Calculated properties

a 3-atom Ir cluster on bare hexagonal La2O3(0001), lowest form found, including any reaction with the surface by r2SCAN+rVV10 (remark: may include a change of the surface itself; it reacts with the surface, and a lower structure may well be missing) -> shortest Ir-Ir distance within the cluster 2.40 Å, shortest distance to a surface O atom 1.91 Å, net Bader charge on the cluster -0.38 e, net Hirshfeld spin moment on the cluster 0.8 μB, adhesion energy against the free cluster frozen in this shape (positive if bound) 6.05 eV
SiH₄ on unpassivated, bare Mo(110), associative (non-dissociative) adsorption at 0.89 nm⁻² by vdW-DF2 (remark: the same calculation in r2SCAN+rVV10 missed its lab check; partly dissociated, with a bond stretched by over 18%; at best metastable, as a reacted form is lower in r2SCAN+rVV10) -> adsorption energy (negative if bound) -1.28 eV
isolated system of one neutral hydrogen atom and one neutral lithium atom, lowest-energy electronic solution found, vs. two non-interacting atoms by scalar-relativistic r2SCAN (remark: not checked against measurements) -> interaction energy (0.05 Å apart) 691.8 eV, interaction energy (0.07 Å apart) 451.5 eV, interaction energy (0.1 Å apart) 277.1 eV, interaction energy (0.125 Å apart) 199.6 eV, interaction energy (0.15 Å apart) 150.7 eV, interaction energy (0.2 Å apart) 94.61 eV
an O vacancy in a stack of amorphous HfO2 between TaN(001) electrodes with 4.8 more O per nm², 3.8 Å from the electrode's outer plane at interface 2, in the amorphous HfO2, at a site bonded to 3 Hf, 8.0×10¹³ per cm² by HSE06 (remark: one site in one model) -> number of Bader electrons that the electrode gains from the defect 0.99, shortest distance across the vacancy, Hf-Hf 3.37 Å